With r²SCAN, with a whole hole, we obtain for Co5AlSi2 [Immm] (element: Si, hole: whole) (remark: may be 1 to 2 eV off in a magnet with no gap) a first inflection point of the Si K-edge with a full core hole of 1840.8 eV, a full-core-hole first-peak position in Si 1s XAS of 1844.8 eV and a photon energy of the most intense Si 1s NEXAFS resonance with a full core hole of 1844.8 eV.